Calculated properties

Crystal	Symmetry	System	Method	Remark	Result
amorphous WO3 with 4.1 × 10¹⁴ OH/cm² (model of W native oxide)	-	reaction [C4H12NSi]H* + MoCl5 → [C4H12NSi]MoCl4* + HCl at a full inhibitor layer of bis(dimethylamino)dimethylsilane (bound by SiMe2(NMe2)2 + 2 H* → SiC4H13N* + C2H7N; 2.0 per nm²), 1.46 nm² cell	r2SCAN+rVV10	one patch of a glass that a learned potential made; other bonds change too; the reference layer relaxed to a lower form	r‡(H–Cl) for the reacting atoms 1.44 Å; r‡(Mo–N) for the reacting atoms 2.00 Å; r‡(N–H) for the reacting atoms 1.46 Å; r‡(Mo–Cl) for the reacting atoms 2.84 Å
pristine tungsten (110) substrate	-	C atom (in C6H15O3Si; bonded to 2 H, O and C; C-O 1.43 Å, C-C 1.51 Å) of reacted Si(OEt)4 (split into C6H15O3Si (on W) and C2H5O (on W)), coverage 0.88 per nm²	r2SCAN on r2SCAN+rVV10 geometries	other products may be lower	ground-state q_Bader(C) 0.53 e
CH3(ads) → CH2(ads) + H(ads) on Si-terminated PtSi(011) (axes b < a < c)	-	-	rev-vdW-DF2	not checked against measurements	reaction energy E_rxn, non-interacting separate adsorbates 0.87 eV
H at an interstitial site in amorphous In-Ga oxide (In:Ga = 1:5 at. ratio)	-	charge +1, as a hydroxyl whose O is bonded to Ga at 1.87 Å, In at 2.19 Å, with the next O 1.42 Å from H	r2SCAN meta-GGA	a learned potential made the glass; this method's wavenumbers just missed their lab check	harmonic O–H stretch wavenumber 2297 cm-1; oxygen–hydrogen bond length 1.040 Å; net Bader charge of H 0.63 e
pseudomorphic Al on bare WC(0001), ending in W	-	-	DFT (PBEsol)	the same calculation in r2SCAN+rVV10 missed its lab check on wetting	ΔEf (ML 1) per atom vs. unstrained bulk metal, negative for wetting -0.80 eV; differential formation energy per atom of monolayer 2 (reference: unstrained bulk metal) -0.26 eV; differential formation energy per atom of monolayer 3 (reference: unstrained bulk metal) -0.02 eV; Δγ for the first monolayer, bulk-metal reference -1.74 J/m²; binding energy per atom of the first monolayer relative to free atoms (positive = bound) 4.61 eV
a-Ta2O5 with a surface OH coverage of 4.7 per nm²	-	reaction HfI4 → HfI3* + I*, 1.27 nm² cell, gas at 10 Pa	transition-state theory on HSE06-D3(BJ)//r2SCAN+rVV10	r2SCAN+rVV10 missed its lab check on sticking probabilities; a lower path may exist; includes a surface proton's move; one patch of a glass that a learned potential made; the saddle covers only part of the step; the slab has a lower form; with estimated vibrations	log10 of the first-order rate constant for reaction of the adsorbed species, in s⁻¹, at 250 °C 3.9
AsH3/MgO(100) adsorption system with a bare substrate	-	coverage 0.71 per nm², intact	r2SCAN+rVV10	-	d_min(As_ads-Mg_surf) 3.02 Å; largest change in As-H bond length on adsorption 0.007 Å
CH2F2 adsorbed on hydroxylated anatase TiO2(001), with 4.7 terminal OH per nm²	-	coverage 0.78 per nm², intact	HSE06-D3//r2SCAN+rVV10	not checked against measurements; the real surface's reconstruction is left out	Ead (negative values indicate attraction to the surface) -0.34 eV
an intermediate of the gas-phase ligand exchange MoF6 + AlI3 → MoF5I + AlFI2	-	singlet, with both the old and the new bonds	ωB97X-D3(BJ)	-	Mo-F bond length (bond that breaks during the reaction) 2.18 Å; Mayer bond order for the molybdenum–fluorine bond that undergoes cleavage in the reaction 0.35; Al-I bond length (bond that breaks during the reaction) 2.60 Å; Mayer bond order for the aluminum–iodine bond that undergoes cleavage in the reaction 0.64; Mo–I distance (bond formed in the reaction) 2.87 Å; MBO(Mo–I) for the bond formed during the reaction 0.90
amorphous InGaZnO4 of low density (5.24 g/cm³)	-	H atom (of a hydroxyl; nearest O at 0.973 and 2.17 Å; its O has In at 2.17 Å (which has 6 O), In at 2.17 Å (6 O)) at interstitial H (charge +1; as a hydroxyl; nearest metals In at 2.4 Å, In at 2.6 Å, Ga at 2.9 Å, Ga at 3.0 Å and Zn at 3.2 Å)	HSE06 on r2SCAN geometries	such values missed their lab check, which had only other elements; a learned potential made the glass	²H quadrupolar coupling constant (C_Q) 0.281 MHz; electric field gradient asymmetry parameter 0.05
In8La2Rh	P4/mmm	r2SCAN structure	HSE06 hybrid DFT	-	average Fermi velocity 8.62 ×10⁵ m/s
gaseous tetrakis(dimethylamido)zirconium (Zr(NMe2)4)	-	Zr atom (bonded to 4 N), isolated molecule	HSE06 ΔSCF on r2SCAN+rVV10 geometries	its lab check passed, but lacked some of these elements; its calibration, in a metal, may not carry over; less sure for a transition metal in a compound	binding energy Eb of the zirconium 3d5/2 level with respect to the vacuum level on a scale anchored to one measured peak 185.22 eV